Simulation summary

Ru(acac)2(CO)2 adsorbed on Ru(0001) precovered with 12.6 Si per nm², 1.59 nm² cell, acac: acetylacetonate / RPBE//rev-vdW-DF2 (remark: the same calculation in rev-vdW-DF2 missed its lab check on clean surfaces; the surface itself rearranges; an adsorbed state may be short-lived; the layer has a lower arrangement that the search missed; the search may have missed a lower arrangement of the layer; it binds differently on the clean surface) / change in adsorption energy from the clean surface (positive if weaker) -0.14 eV
MoO₂F₂ on Mo(110) with 10.7 preadsorbed H atoms per nm², 1.12 nm² cell / rev-vdW-DF2 (remark: this method missed its lab check on clean surfaces; it may split as it lands) / change in adsorption energy from the clean surface (positive if weaker) 0.48 eV